DFT results

Compound, Symmetry, Case, Theory, Remark, Result
CaAgCuSi2 (calcium silver copper silicide), -, "(100) thin film, approximately 8 Å thick", HISS, -, calculated band-gap energy 0.0 eV
TiV3Mo4Pd4, I4mm, -, SevenNet-0 (machine-learned potential), -, transverse wave speed cT in a polycrystalline solid 2.142 km/s; ΘD (elastic) 292.4 K
Cs2MnCl6 (cesium manganese chloride), Fm-3m, "(110) face, 3.6-Å-thick slab", WC, -, maximum site-projected spin moment 2.926 Bohr magnetons
Pt3Cu2 intermetallic, P-3m1, "(10-10) face, 4.7-Å-thick slab", DFT-LDA, -, density of electronic states g(E) within roughly 0.2 eV on either side of the Fermi level 1.044 states/eV per atom
Hf3TaN4, Pmm2, "Ti substituting for Hf (site 2 of 3), 1 in 12", MS-B86bl, -, density of electronic states g(E) within roughly 0.4 eV on either side of the Fermi level 0.322 states/eV per atom
Nb2MoCo, P4/mmm, "(110) surface, 6.7 Å film", r²SCAN, doubtful, WF 4.6 eV
Fr2AgTlI6 (francium silver thallium iodide), Fm-3m, "Cd_Tl defect, 1-in-4 replacement", r²SCAN, doubtful, substitutional energy -0.3 eV
MgSn3O4 (magnesium tin oxide), -, "V_Sn^× defect (site 1 of 2) in a sheet, 32 atoms/cell", r²SCAN, -, total magnetic moment per cell 2 Bohr magnetons; maximum site-projected spin moment 0.113 Bohr magnetons
AlB2-type YB2, -, -, PET-OMat-S (machine-learned potential), -, bulk elastic modulus 150 GPa
Pt5Cu3 intermetallic, R-3m, -, GGA-PBEsol, -, bulk elastic modulus 245 GPa
Cd4Zn4S7Se, P3m1, "Ga_Zn defect (site 3 of 4), 1-in-12 replacement", r²SCAN+rVV10, doubtful: it includes the strain energy of another functional's geometry, substitutional energy 1.6 eV
Mg2SiO4, P-3m1, "Au_Si defect, 1-in-6 replacement", r²SCAN+rVV10, doubtful: it includes the strain energy of another functional's geometry, substitutional energy 11.3 eV
Ge5Si, P-62m, -, r²SCAN, -, average volume per atom 22 Å3/atom
TiIrGa5 intermetallic, P4/mmm, "Sn_Ga defect (11-fold site), 1-in-20 replacement", r²SCAN, -, mean dopant-site bond length (CN = 11) 2.954 Å; atomic volume change ΔΩ/Ω0 3.586 %
TiNb2Mo5 intermetallic, I4/mmm, "Ta_Ti defect, 1-in-4 replacement", r²SCAN, -, unit-cell parameter a 6.378 Å; cell length c 6.372 Å; mean dopant-site bond length (CN = 8) 2.765 Å; atomic volume change ΔΩ/Ω0 0.418 %
ScNiLiAl intermetallic, Imm2, -, r²SCAN+rVV10, -, density of electronic states g(E) within roughly 0.4 eV on either side of the Fermi level 0.721 states/eV per atom
Sr2ZnO3 (strontium zinc oxide), C2/c, "(001) face, 5.9-Å-thick slab", DFT-LDA, -, electron affinity (EA) 2.9 eV
MnCoAlB2, Amm2, "(010) surface, 10.1 Å film", GGA-PBEsol, -, average nearest-neighbor distance 1.977 Å; vertical distance between the film's topmost and bottommost nuclei 8.720 Å; minimum nearest-neighbour distance 1.743 Å
Pb3Se2Te, P2/m, -, mBEEF, -, calculated Eg^dir 0.527 eV
SrInGeH, P3m1, -, r²SCAN, -, C44 32.45 GPa; ν (Hill average) 0.202; isotropic aggregate VP 4.157 km/s; transverse wave speed cT in a polycrystalline solid 2.540 km/s; ΘD (elastic) 298.3 K
Ta5Cr intermetallic, C2/m, "(110) face, 9.1-Å-thick slab", r²SCAN, -, WF 3.7 eV
ScZr3N (scandium zirconium nitride), Pm-3m, "V_Zr^× defect, 35 atoms/cell", r²SCAN+rVV10+SOC, -, density of electronic states g(E) within roughly 0.4 eV on either side of the Fermi level 0.876 states/eV per atom
PtPdF5 (platinum palladium fluoride), C2/c, -, r²SCAN, -, unit-cell parameter a 7.827 Å; unit-cell parameter b 11.62 Å; cell length c 5.431 Å
LuSc3CS3, Amm2, -, GGA-PBEsol, -, density of electronic states g(E) within roughly 0.4 eV on either side of the Fermi level 0.306 states/eV per atom; ΔE_mix vs. Cmmm Sc4CS3 and Cmmm Lu4CS3 -1.898 meV/atom